formula  space group  system  functional  remark  theoretical energy band gap [eV]
tetragonal Zr₂TiCu  P4/mmm  (110) slab, 8.7 Å thick layer  r2SCAN+D3(BJ)-ATM  -  0.00
tetragonal Fe₈Sn  I4/mmm  (100) slab, 11.3 Å thick layer  DFT-HSE06  -  0.00
Hf4MnFe3  P4/mmm  (110) surface, 6.6 Å film  PBEsol+DMFT  -  0.00
trigonal MgPb₂S₂Se  P3m1  (112̄0) slab, 4.1 Å thick layer  HSE03  -  2.92
tetragonal BaTiPt  P4/nmm  -  DFT-r2SCAN  -  0.00
orthorhombic Zr₃CoGe₂  Pnma  -  HSEsol  -  0.00
AgCu5  Cmmm  (010) surface, 21.9 Å film  DFT (LDA)  -  0.00
rhombohedral SrMg₂Cu₂Sn₂  R3̄m  -  r2SCAN+rVV10  -  0.00
Gd2YZn6Al6  Fmmm  -  DFT-HSE06  -  0.00
trigonal TiSi₂C₃  P3m1  (112̄0) slab, 7.8 Å thick layer  DFT-HSE06  -  1.31
monoclinic HPbOI  C2/m  atomically thin sheet, 1-layer  rVV10  -  2.52
hexagonal BaAg₂  P6/mmm  -  DFT-HSE06  -  0.00
tetragonal Zr₅Ru₄Ni  P4/mmm  -  HSE12s  -  0.00
Mn₂Ga₂Si  -  (0001) slab, with a thickness of about 10 Å, orientation given in the ordered crystal's own axes  DFT-HSE06  -  0.00
monoclinic La₄N₂O₃  C2/m  -  DFT-HSE06  -  2.69
cubic SrGeF₆  Fm3̄m  (001) slab, 12.6 Å thick layer  DFT-PBEsol  -  5.84
orthorhombic In₃Ag₅  Amm2  -  HSE03  -  0.00
BaNiF₆  -  (112̄0) slab, thickness ≈ 11 Å, Cl substituted for the outermost F  DFT-HSE06  doubtful: the run may have ended in a false, metastable or unconverged electronic or spin state  0.00
orthorhombic YB  Cmcm  (100) slab, 5.3 Å thick layer  DFT-HSE06  -  0.00
KCNSe  P21/c  (010) surface, 3.7 Å film  HSE12  -  4.76
In2Ga2ZnCuO8  Pm  -  HSE12  -  2.53
tetragonal Pd₄S  P4̄2₁c  -  DFT-HSE06  -  0.00
Sc2FeAg  P4/mmm  -  HISS+SOC  -  0.00
orthorhombic Al₂PAs  Pmn2₁  (100) slab, 7.9 Å thick layer  DFT-HSE06  -  2.53